{"formula": "A-type lanthanum sesquioxide", "case": "(Si_{La}–N_{O}) defect complex, charge +2, at a 4-fold site of O, C1 symmetry, atom: the defect's N, with 1 O, 1 Si and 3 La as neighbours", "xc": "r²SCAN", "highest local vibrational mode (LVM) frequency with only this atom allowed to move [1/cm]": 732, "Einstein wavenumber along the intermediate principal axis (all other atoms fixed) [1/cm]": 530, "single-atom vibrational frequency in the softest direction with all other atoms frozen [1/cm]": 271}
{"formula": "4H-carborundum", "sg": "P6_3mc", "case": "(F_{i}–O_{C}) defect complex, 4H polytype, charge 0, Cs symmetry, atom: the defect's O, with 2 Si as neighbours", "xc": "r²SCAN", "remark": "may depend on the cell's size and k-points", "highest local vibrational mode (LVM) frequency with only this atom allowed to move [1/cm]": 940, "Einstein wavenumber along the intermediate principal axis (all other atoms fixed) [1/cm]": 560, "single-atom vibrational frequency in the softest direction with all other atoms frozen [1/cm]": 313}
{"formula": "alpha-aluminum(III) oxide", "case": "(Si_{Al}–Si_{Al}) defect complex, charge -2, C3 symmetry, atom: the defect's Si, with 3 O and 1 Si as neighbours", "xc": "r²SCAN", "highest local vibrational mode (LVM) frequency with only this atom allowed to move [1/cm]": 680, "Einstein wavenumber along the intermediate principal axis (all other atoms fixed) [1/cm]": 680, "single-atom vibrational frequency in the softest direction with all other atoms frozen [1/cm]": 578}